DFT results

the aqueous cleavage of the Si-N bond of Si(NH2)2(OH)-NHSiH3 (a cluster model of silicon nitride) by HF, 4 further explicit waters, etchant at 1 mol/L, associative path | PBE0-D3(BJ)/SMD//B3LYP-D4 (remark: this method missed its lab check; probably overstates the barrier, as another protonated group would leave first; ωB97M-V's Si-N barriers are far below those from measured etch rates) | maximum Gibbs energy rise from the reactants or any minimum to a later transition state at 25 °C: 51.0 kJ mol⁻¹ | log10 of the reaction rate per bond in 1/s from the Eyring equation at 25 °C with 1 M etchant: 3.9
amorphous Al$_{2}$O$_{3}$ with a surface OH density of 7.2 nm⁻², band of the Al-O stretch of OH bonded to Al (mixed with the antisymmetric Al-O stretch of OH bonded to three Al; the 3rd highest in wavenumber of 3 such; one mode per cell), cell area 1.1 nm² | r2SCAN+rVV10 (remark: one small patch, and a learned potential made the glass; less sure, as it couples to atoms that were held) | weight of the assigned motion in the band: 30 %
perovskite BaZrO$_{3}$ with 1 Zr replaced by Nb and 1 O by N in a supercell of 8 formula units, zero-stress geometry in P4, lowest-energy atomic arrangement found, axes chosen so that a$_{pc}$ ≤ b$_{pc}$ ≤ c$_{pc}$ | LDA (remark: the same calculation in PBEsol on the r2SCAN+rVV10 structure missed its lab check) | ion-clamped dielectric constant in the a direction: 5.09 | high-frequency dielectric constant along b: 5.09 | ε^∞_cc: 5.28
Mo [No. 229], substitutional Cl-Cl pair on Mo sites, 108-site supercell, r = 2.59 Å, lattice-site spacing 2.73 Å, no neighbours of the host in common | r2SCAN (remark: this method missed its lab check on indium's pairs in Cu and Ag) | pair binding energy (positive when binding is favorable): 1.086 eV
amorphous InGaZnO4, O atom (bonded to 2 In and 1 Ga; 3.06 Å from the defect) at an O vacancy with one H 3.5 Å away (charge -1; as H on metal; the missing O was bonded to 3 In and 1 Ga; the metals nearest to the vacant site are In at 1.6 Å, In at 1.8 Å, In at 2.2 Å, Zn at 3.5 Å and Ga at 3.6 Å) | LAK on r2SCAN geometries (remark: such values missed their lab check; a learned potential made the glass; metals trap two of the electrons, and in HSE06 such forms are almost never as stable as charge +1) | ¹⁷O C_Q: 4.19 MHz
gas-phase ligand exchange Hf(N(CH3)2)3Cp + AlCl3 → Hf(N(CH3)2)3Cl + AlCpCl2 | ωB97X-D3(BJ) | Δ‡S at 298 K and 1 bar (singlet PES, referenced to separated reactants): -235.5 J/(mol K) | zero-point energy correction to the activation enthalpy from separated reactants (singlet pathway): 12.9 kJ mol⁻¹
oxygen vacancy (V_O) close to the interface between amorphous HfO$_{2}$ and amorphous SiO$_{2}$ (model 2), 2.6 Å into the amorphous HfO2 from interface 1, total charge 0, reaction: the O vacancy + H2 → 2 H on its cations | RPBE (remark: one path at one site in one model; not checked against measurements) | E$_{a}$ (forward): 0.56 eV
reaction Sc(Me-amd)2* + H* → Sc(Me-amd)* + HMe-amd* on Sc/Si-terminated ScSi(010) (axes c < a < b), HMe-amd: N,N'-dimethylacetamidine, Me-amd: N,N'-dimethylacetamidinate | optB88-vdW//rev-vdW-DF2 (remark: the same calculation in rev-vdW-DF2 missed its lab check; the saddle is only one stage's, and another may be higher; DFT didn't follow the whole path) | activation energy relative to the separately adsorbed reactants: 2.95 eV
amorphous mixed oxide of indium, gallium and zinc in the atomic proportions 4:1:1, O atom (neighbours Ga at 1.91 Å (which has 3 O), Zn at 2.06 Å (4 O), In at 2.11 Å (5 O), In at 2.34 Å (6 O); 3.21 Å from the defect) at interstitial H (charge -1; as H on metal; nearest metals Ga at 1.6 Å, Zn at 1.8 Å, In at 2.5 Å, Zn at 2.7 Å and Ga at 3.1 Å) | r2SCAN (remark: such values missed their lab check; a learned potential made the glass; usually not the lowest form at this charge; includes a lasting rearrangement of the glass) | ¹⁷O C_Q: 2.58 MHz | η$_{Q}$: 0.77
clean rutile TiO$_{2}$(110) surface, C atom (in C2H3O2; bonded to 2 O and C) of reacted acetic acid (split into C2H3O2 (on Ti) and H (on O)), surface coverage 0.87 nm⁻² | r2SCAN+rVV10 (remark: other products may be lower) | interatomic distance between bonded C and O atoms: 1.27 Å | C–C bond length: 1.49 Å | height h above the top non-H atom of the adsorbate-free slab: 1.3 Å
CH$_{3}$CH(CH$_{3}$)OH on Rh(111) with 3.0 preadsorbed CH$_{2}$CHCH$_{2}$ per nm², surface cell area 1.01 nm² | rev-vdW-DF2 | total net Bader charge summed over the adsorbate atoms: -0.07 e | ΔWF on adsorption: 0.16 eV | highest harmonic vibrational frequency of the adsorbate: 3301 cm⁻¹
the aqueous reaction H2O + GeH2F(SiH3) → GeH2F(OH) + SiH4, undissociated molecules at 1 mol/L in pure water, no explicit solvent | ωB97M-V/C-PCM//B3LYP-D4 (remark: checked against only a few measurements) | ΔG of reaction (25 °C): -35.1 kJ mol⁻¹